Computed values

At the PBEsol level, rock salt Al0.75Sc0.25N with Be on 4.17% of the cation sites and O on 4.17% of the anion sites (stress-free, one quasi-random Al34Sc12Be2N46O2 cell) (remark: the same calculation in r2SCAN+rVV10 missed its lab check) shows an energy above the wurtzite phase of 91.5 meV per formula unit.
At the HSE06 on r2SCAN+rVV10 geometries level, Lu-doped zinc-blende GaN (4.17% of cations replaced) (σ = 0, single SQS configuration, Ga46Lu2N48) (remark: not checked against measurements) shows an energy above the wurtzite phase of 24.3 meV per formula unit.
At the r2SCAN+rVV10 level, rs-Al0.83Sc0.17N with 12.5 cation% Y (σ = 0, single SQS configuration, Al34Sc8Y6N48) (remark: this method missed its lab check) shows an energy above the wurtzite phase of 225.4 meV per formula unit.
According to HSE06 on r2SCAN+rVV10 geometries, rock salt GaN with Zn on 16.7% of the cation sites and Si on 16.7% of the cation sites (stress-free, one quasi-random Ga32Zn8Si8N48 cell) (remark: the same calculation in r2SCAN+rVV10 missed its lab check) has an energy above the wurtzite phase of 863.8 meV per formula unit.
According to HSE06 on r2SCAN+rVV10 geometries, zinc blende Al0.75Sc0.25N with Mg on 4.17% of the cation sites and O on 4.17% of the anion sites (stress-free, one quasi-random Al34Sc12Mg2N46O2 cell) (remark: not checked against measurements) has an energy above the wurtzite phase of 108.5 meV per formula unit.
At the r2SCAN+rVV10 level, layered hexagonal phase of ZnO with a beryllium cation fraction of 16.7%, constrained to stay flat (σ = 0, single SQS configuration, Zn40Be8O48) (remark: not checked against measurements) shows an energy above the wurtzite phase of 170.4 meV per formula unit.
According to r2SCAN, layered hexagonal phase of GaN with a boron cation fraction of 2.08%, constrained to stay flat (σ = 0, single SQS configuration, Ga47BN48) (remark: not checked against measurements) has an energy above the wurtzite phase of 483.8 meV per formula unit.
At the r2SCAN+rVV10 level, In-doped zinc-blende Al0.83Sc0.17N (4.17% of cations replaced) (σ = 0, single SQS configuration, Al38Sc8In2N48) (remark: not checked against measurements) shows an energy above the wurtzite phase of 69.3 meV per formula unit.
According to PBEsol, Er-doped zinc-blende GaN (41.7% of cations replaced) (σ = 0, single SQS configuration, Ga28Er20N48) (remark: not checked against measurements) has an energy above the wurtzite phase of 73.9 meV per formula unit.
At the HSE06 on r2SCAN+rVV10 geometries level, Mg/Hf co-doped rocksalt Al0.67Sc0.33N with 8.33% Mg and 8.33% Hf on the cation sites (σ = 0, single SQS configuration, Al24Sc16Hf4Mg4N48) (remark: the same calculation in r2SCAN+rVV10 missed its lab check) shows an energy above the wurtzite phase of 17.6 meV per formula unit.
At the r2SCAN level, Hf-doped layered hexagonal GaN with charge-compensating cation vacancies (Hf on 12.5%, vacancies on 4.17% of cation sites), layers held flat (σ = 0, single SQS configuration, Ga40Hf6N48) (remark: not checked against measurements) shows an energy above the wurtzite phase of 312.0 meV per formula unit.
According to r2SCAN, rs-Al0.67Sc0.33N with 33.3 cation% Ga (σ = 0, single SQS configuration, Sc16Al16Ga16N48) (remark: the same calculation in r2SCAN+rVV10 missed its lab check) has an energy above the wurtzite phase of 289.4 meV per formula unit.
According to LDA, Be-doped zinc-blende ZnO (33.3% of cations replaced) (σ = 0, single SQS configuration, Zn32Be16O48) (remark: not checked against measurements) has an energy above the wurtzite phase of -3.1 meV per formula unit.
According to r2SCAN+rVV10, layered hexagonal phase of Ga0.75Sc0.25N with a lanthanum cation fraction of 8.33%, constrained to stay flat (σ = 0, single SQS configuration, Ga32Sc12La4N48) (remark: not checked against measurements) has an energy above the wurtzite phase of 256.1 meV per formula unit.
According to HSE06 on r2SCAN+rVV10 geometries, layered hexagonal phase of Ga0.75Sc0.25N with a gadolinium cation fraction of 16.7%, constrained to stay flat (σ = 0, single SQS configuration, Ga28Sc12Gd8N48) (remark: not checked against measurements) has an energy above the wurtzite phase of 187.6 meV per formula unit.
According to r2SCAN, zinc blende Al0.75Sc0.25N with Y on 4.17% of the cation sites (stress-free, one quasi-random Al34Sc12Y2N48 cell) (remark: not checked against measurements) has an energy above the wurtzite phase of 113.7 meV per formula unit.
At the LDA level, h-AlN (layers fixed flat) with 8.33% Y on the cation sublattice in fully substituted c-axis columns (supercell of Al44Y4N48, σ_ij = 0 for all components) (remark: not checked against measurements) shows an energy above the wurtzite phase of 242.9 meV per formula unit.
According to LDA, layered hexagonal (held flat) AlN with B on 8.33% of the cation sites (stress-free, one quasi-random Al44B4N48 cell) (remark: not checked against measurements) has an energy above the wurtzite phase of 246.1 meV per formula unit.
At the LDA level, Sr/Ti co-doped zinc-blende GaN (8.33% Sr and 8.33% Ti, as fractions of cation sites) (σ = 0, single SQS configuration, Ga40Sr4Ti4N48) (remark: not checked against measurements) shows an energy above the wurtzite phase of 12.9 meV per formula unit.
At the PBEsol level, rock salt AlN with Er on 4.17% of the cation sites (stress-free, one quasi-random Al46Er2N48 cell) (remark: the same calculation in r2SCAN+rVV10 missed its lab check) shows an energy above the wurtzite phase of 231.7 meV per formula unit.
At the HSE06 on r2SCAN+rVV10 geometries level, B/Y co-doped zinc-blende AlN (12.5% B and 12.5% Y, as fractions of cation sites) (σ = 0, single SQS configuration, Al36B6Y6N48) (remark: not checked against measurements) shows an energy above the wurtzite phase of 55.1 meV per formula unit.
At the r2SCAN level, Zn-V co-doped h-BN-like AlN (8.33% Zn, 4.17% V of cation sites), constrained to be planar (σ = 0, single SQS configuration, Al42Zn4V2N48) (remark: not checked against measurements) shows an energy above the wurtzite phase of 223.0 meV per formula unit.
At the LDA level, layered hexagonal phase of GaN with an indium cation fraction of 25%, constrained to stay flat (σ = 0, single SQS configuration, Ga36In12N48) (remark: not checked against measurements) shows an energy above the wurtzite phase of 440.3 meV per formula unit.
At the HSE06 on r2SCAN+rVV10 geometries level, layered hexagonal (held flat) Al0.67Sc0.33N with Ti on 12.5% of the cation sites and compensating vacancies on 4.17% of the cation sites (stress-free, one quasi-random Al24Sc16Ti6N48 cell) (remark: not checked against measurements) shows an energy above the wurtzite phase of 11.3 meV per formula unit.
At the HSE06 on r2SCAN+rVV10 geometries level, layered hexagonal GaN, held flat (cell relaxed to zero stress) (remark: not checked against measurements) shows an energy above the wurtzite phase of 489.7 meV per formula unit.
At the r2SCAN level, Y-doped zinc-blende Al0.67Sc0.33N (4.17% of cations replaced) (σ = 0, single SQS configuration, Al30Sc16Y2N48) (remark: not checked against measurements) shows an energy above the wurtzite phase of 121.7 meV per formula unit.
According to r2SCAN+rVV10, rs-AlN with 16.7 cation% Sc (σ = 0, single SQS configuration, Al40Sc8N48) (remark: this method missed its lab check) has an energy above the wurtzite phase of 173.5 meV per formula unit.
At the PBEsol level, Lu-doped zinc-blende Al0.83Sc0.17N (12.5% of cations replaced) (σ = 0, single SQS configuration, Al34Sc8Lu6N48) (remark: not checked against measurements) shows an energy above the wurtzite phase of 95.6 meV per formula unit.
At the HSE06 on r2SCAN+rVV10 geometries level, Zn/Zr co-doped rocksalt AlN with 4.17% Zn and 4.17% Zr on the cation sites (σ = 0, single SQS configuration, Al44Zn2Zr2N48) (remark: the same calculation in r2SCAN+rVV10 missed its lab check) shows an energy above the wurtzite phase of 305.3 meV per formula unit.
At the r2SCAN+rVV10 level, Zn/Si co-doped zinc-blende AlN (4.17% Zn and 4.17% Si, as fractions of cation sites) (σ = 0, single SQS configuration, Al44Zn2Si2N48) (remark: not checked against measurements) shows an energy above the wurtzite phase of 49.9 meV per formula unit.
At the LDA level, zinc blende Al0.75Sc0.25N with Zn on 2.08% of the cation sites and Si on 2.08% of the cation sites (stress-free, one quasi-random Al34Sc12SiZnN48 cell) (remark: not checked against measurements) shows an energy above the wurtzite phase of 94.1 meV per formula unit.
At the HSE06 on r2SCAN+rVV10 geometries level, nonpolar layered hexagonal AlN in which the layers are held flat and indium substitutes for 25% of all cations while occupying only alternate basal layers (supercell of Al36In12N48, σ_ij = 0 for all components) (remark: not checked against measurements) shows an energy above the wurtzite phase of 381.4 meV per formula unit.